First-principles data

When WRu2Zn (space group Fm-3m) (under 10 GPa pressure) is calculated with DFT (r2SCAN), the density of electronic states g(E) within roughly 0.2 eV on either side of the Fermi level is 0.118 states/eV per atom.

When TaAgAl (space group P4/nmm) is calculated with DFT (PBEsol), the density of electronic states g(E) within roughly 0.2 eV on either side of the Fermi level is 0.477 states/eV per atom, the Voigt–Reuss–Hill shear modulus is 51.35 GPa, the modulus of elasticity (Hill average) is 136.7 GPa, the c11 is 176.9 GPa, the c12 is 130.1 GPa and the c13 is 101.7 GPa.

We ran PET-OMat-S (machine-learned potential) on ordered Cd0.75Hg0.25S0.5Se0.5 (space group P3m1) and found that its c44 is 14.26 GPa, its polycrystalline Poisson's ratio ν (Hill average) is 0.347, its longitudinal acoustic velocity (polycrystalline average) is 3.502 km s⁻¹, its isotropic aggregate V_S is 1.694 km s⁻¹ and its elastic Debye temperature θ_D is 186.2 K.

We ran DFT (r2SCAN) on Ca2In3GaTe8 (space group Pm) (+3.6% biaxial strain in the (010) plane) and found that its strain energy is 15.97 meV atom⁻¹ and its direction-averaged in-plane stress σ_ip (positive for tension) is 1.905 GPa.

We ran DFT (r2SCAN) on CaZnAgSi2 (space group I-4m2) and found that its density of electronic states g(E) within roughly 0.2 eV on either side of the Fermi level is 0.184 states/eV per atom, its Drude ħω_p (rms average over x, y and z) is 4.860 eV, its free-carrier plasma energy in the ab plane is 4.992 eV, its Drude ħω_p (c-axis component) is 4.584 eV, its ρ_0λ averaged over transport directions is 20.33 10⁻¹⁶ Ω m² and its product of resistivity and electron mean free path in the ab plane is 20.24 10⁻¹⁶ Ω m².

When SrHgSi (space group P63/mmc) is calculated with DFT (r2SCAN) (remark: without LO-TO splitting), the ω_max(Γ) is 260 cm⁻¹.

When Al6PAs5 (space group C222) (+1.5% biaxial strain in the (001) plane, other dimensions held) is calculated with DFT (r2SCAN), the strain energy is 5.426 meV atom⁻¹ and the direction-averaged in-plane stress σ_ip (positive for tension) is 2.515 GPa.

We ran DFT (PBEsol) on Sc3Y2N5 (space group Immm) and found that its Voigt–Reuss–Hill shear modulus is 143.8 GPa, its modulus of elasticity (Hill average) is 345.1 GPa, its polycrystalline Poisson's ratio ν (Hill average) is 0.200, its longitudinal acoustic velocity (polycrystalline average) is 8.661 km s⁻¹, its isotropic aggregate V_S is 5.302 km s⁻¹ and its elastic Debye temperature θ_D is 752.4 K.

When ordered Cs0.5K0.5ZnP (space group P-3m1) is calculated with DFT (r2SCAN), the cell volume per atom is 26.2 Å^3/atom.

When BeCd4Se5 (space group R3m) is calculated with hybrid DFT (HSE06), the theoretical bandgap is 1.72 eV.

We ran DFT (r2SCAN) on ordered Hf0.75Ti0.25Ir (space group Imm2) (-1.5% (100) biaxial strain, out-of-plane dimension fixed) (remark: without LO-TO splitting) and found that its ω_max(Γ) is 247 cm⁻¹.

We ran DFT (r2SCAN) on ordered Sn0.5Si0.5Se2 (space group I-4) and found that its cell volume per atom is 29.5 Å^3/atom.

We ran DFT (PBEsol) on LaRhGe3 (space group Fmm2) and found that its cell volume per atom is 19.4 Å^3/atom.

We ran DFT (r2SCAN) on Ti5Pd (space group Cmmm) (+1% uniaxial strain along [100]) and found that its density of electronic states g(E) within roughly 0.2 eV on either side of the Fermi level is 1.267 states/eV per atom, its strain energy is 0.539 meV atom⁻¹ and its applied uniaxial stress (σ > 0 for tension) is 0.950 GPa.

We ran PET-OMat-S (machine-learned potential) on MnFe3 (space group Pm-3m) and found that its lowest zone-center optical phonon frequency (negative if imaginary) is 185.5 cm⁻¹.

When MgBeGe2P4 (space group I-4) (-3.6% (001) biaxial strain, out-of-plane dimension fixed) is calculated with DFT (LDA), the theoretical bandgap is 0.86 eV.

We ran r2SCAN-L on K4PdPtS4 (space group Cm) and found that its formation energy from the elements is -1.05 eV atom⁻¹.

We ran r2SCAN+D3(BJ)-ATM on ordered CsCuS0.5Se0.5 (space group Amm2) and found that its formation energy from the elements is -0.88 eV atom⁻¹.

We ran DFT (r2SCAN) on Ru2Si (space group P-62m) (cell parameters taken from Co2Si) (remark: without LO-TO splitting) and found that its ω_max(Γ) is 653 cm⁻¹.

We ran hybrid DFT (HSE06) on Ba2PbSiSe6 (space group C2) (remark: doubtful: the cell and its end members may not have kept one structure) and found that its excess enthalpy over a mechanical mixture of C2/m BaSiSe3 and C2/m BaPbSe3 is 41.70 meV atom⁻¹.

We ran DFT (r2SCAN) on Au10InSn (space group C2/m) and found that its volumetric mass density is 16.69 g cm⁻³, its average nearest-neighbor distance ⟨d_NN⟩ is 2.905 Å, its a is 8.502 Å, its b-axis lattice constant is 8.496 Å, its cell length c is 6.437 Å and its lattice parameter β (conventional cell) is 109.5 deg.

We ran hybrid DFT (HSE06) on Ba2PdCu (space group R3m) and found that its theoretical bandgap is 0.00 eV.

We ran PBE0 on HfZr2S2Se4 (space group P3m1) ((0001)-plane biaxial strain: -1.5%) and found that its theoretical minimum vertical band gap is 2.261 eV.

When Na3AgAu2F6 (space group C2/m) is calculated with DFT (PBEsol), the formation energy from the elements is -1.72 eV atom⁻¹.